DFT results

Within HSE06 + transition-state theory with a kT/h prefactor, a regular O atom near the interface of amorphous SiO2 on β-Ga2O3(-201) (0.4 Å into the amorphous SiO2 from interface 2, total charge +1, reaction: O-H → H on another O, sought towards the channel's middle) (remark: one path at one site in one model; not checked against measurements) is found to have a log10 of the forward rate constant (s⁻¹) from the ZPE-corrected barrier at 125 °C of 6.3 and a log10 of the forward rate constant (s⁻¹) from the ZPE-corrected barrier at 400 °C of 9.2. Within DFT-PBEsol, Si on Rh's site paired with one Rh vacancy in RhSi (Pnma) (remark: the same calculation in r2SCAN missed its lab check on diffusion in compounds; a lower path may exist) is found to have an energy barrier for migration in the a direction, E_m of 2.84 eV, a diffusion activation energy Q along the a axis, defect formation plus migration, stoichiometric composition at 300 °C of 7.58 eV, an a-direction migration barrier E_m (reference: lowest metastable intermediate on the path) of 2.72 eV, a b-axis migration barrier of 2.68 eV, a total diffusion barrier along the b axis including defect formation, at stoichiometry and 300 °C of 7.43 eV and a migration barrier along the b axis relative to the lowest metastable state on the path of 2.57 eV. Within HISS, an O vacancy with added S near the interface of amorphous Al2O3 on amorphous InGaZnO4 (0.4 Å into the amorphous Al2O3 from interface 2) (remark: one site in one model; includes a wider rearrangement of the stack; an unsure charge correction; a lower structure may be missing; its depth differs with its charge; not checked against measurements) is found to have a binding energy E_b referenced to an isolated S atom, positive for a bound state, for the Fermi level at the valence band maximum of amorphous InGaZnO4 of 6.35 eV and a S binding energy with E_F at midgap of a-InGaZnO4 (free-atom reference, positive = bound) of 2.80 eV. The reaction MoCl5 → MoCl4* + Cl* at a full inhibitor layer of (dimethylamino)trimethylsilane (bound by SiMe3(NMe2) + H* → SiC3H9* + C2H7N; 3.0 per nm²) on hydroxylated monoclinic ZrO2(-111), with 4.5 bridging OH per nm² (1.33 nm² cell, gas at 10 Pa) was studied in transition-state theory on rev-vdW-DF2//r2SCAN+rVV10 (remark: not checked against measurements; from a constrained structure, not a true saddle; the top may be a constrained point on the way into the layer; with estimated vibrations), where its log10 of the rate constant from the adsorbed state in s⁻¹ at 400 °C equals 2.7. the gas-phase ion-pair formation e⁻ + GaMe(OSiMe3) → Ga(OSiMe3)⁺ + CH3⁻ + e⁻ was studied in PBE0-D3(BJ)//ωB97X-D3(BJ) (remark: not checked against measurements), where its minimum energy thermochemically required for the reaction at 0 K equals 9.58 eV. The ligand transfer Cl* + Zn(C2H5)2 → C2H5* + ZnCl(C2H5), which hands C2H5 to a top Cu atom (originally bonded to 4 Cl) on CuCl2(001) (1.67 nm² cell) was studied in RPBE//r2SCAN+rVV10 (remark: r2SCAN+rVV10 missed its lab check on barriers; a barrierless path may exist; a higher saddle may lie on the way; a lower magnetic state may exist; a spin crossing wasn't calculated; its electronic state is in doubt), where its intrinsic activation energy (relative to the adsorbed reactant) equals 0.83 eV, its transition-state energy vs. reactants at infinite separation equals 0.91 eV and its transition-state energy relative to the adsorbed products equals 0.99 eV. An H atom (of a hydroxyl; nearest O at 0.972 and 2.95 Å; its O has Zn at 2.17 Å (which has 5 O), In at 2.28 Å (6 O), In at 2.30 Å (6 O)) at interstitial H (charge -1; as a hydroxyl; nearest metals In at 2.3 Å, In at 2.7 Å, Zn at 2.8 Å, In at 2.8 Å and Zn at 3.0 Å) in amorphous indium zinc oxide with an atomic In:Zn ratio of 1:1 was studied in HSE06 on r2SCAN geometries (remark: such values missed their lab check, which had only other elements; a learned potential made the glass; it may ionize in a larger cell; metals trap two of the electrons, and in HSE06 such forms are almost never as stable as charge +1; includes a lasting rearrangement of the glass), where its ²H quadrupole coupling constant C_Q equals 0.294 MHz and its asymmetry parameter η of the electric field gradient tensor equals 0.03. the dissociative attachment of a free electron to PH2I (gas phase, products PH2⁻ and I) was studied in CCSD(T)//ωB97X-D3(BJ) (remark: not checked against measurements), where its minimum energy thermochemically required for the reaction at 0 K equals 0.84 eV. Interstitial Nb in diamond cubic Si (Fd-3m) (charge 0, spin 1/2, about C3v symmetry, nucleus: Si with 4 Si at 2.31 to 2.40 Å and 1 Nb at 2.52 Å, 2.52 Å from the atom with the most spin) was studied in DFT-HSE06 (remark: sensitive to the k-mesh; rough, as it's sensitive to the k-mesh; the isotropic part lacks core polarization), where its ²⁹Si Fermi contact term equals 29.8 MHz and its ²⁹Si dipolar hyperfine coupling T (A∥ = a_iso + 2T) equals -1.39 MHz. one Fe atom on a free-standing trigonal-prismatic (1H) WSe2 monolayer missing two adjacent Se atoms from its upper face (at the transition state for passing through) was studied in r2SCAN+rVV10, where its height relative to the layer mid-plane (negative below) equals -1.62 Å, its Bader charge of Fe equals 0.47 e, its atomic moment of iron by Hirshfeld analysis equals 2.23 μ_B, its M_tot equals 2 μ_B, its r_min(Fe–W) equals 2.12 Å and its r_min(Fe–Se) equals 2.22 Å. Cleavage on the (010) plane of HfO2 (P21/c) (baddeleyite structure, axes a < b < c, β = 100°, cut between atomic planes 0.08 Å apart, with O outermost on both sides) was studied in PBEsol on rescaled r2SCAN geometries (remark: not checked against measurements), where its rigid W_sep (both faces together, unrelaxed) equals 5.97 J m-2 and its ideal cleavage strength (rigid separation, estimated at the opening where the r2SCAN stress peaks) equals 45.0 GPa. Within harmonic transition-state theory on r2SCAN+rVV10//rev-vdW-DF2, Mo(OH)* + H* → Mo* + H2O* on Mo(321) (remark: the same calculation in rev-vdW-DF2 missed its lab check on barriers; the saddle is only one stage's, and another may be higher; DFT didn't follow the whole path) is found to have a log10(k_f/s⁻¹) at 200 °C, per site at unit coverages of -7.8, a log10(k_f/s⁻¹) at 300 °C, per site at unit coverages of -3.9, a log10(k_f/s⁻¹) at 400 °C, per site at unit coverages of -1.3 and a base-10 logarithm of the per-site reverse rate constant in s⁻¹ at 300 °C and unit coverages of 10.9.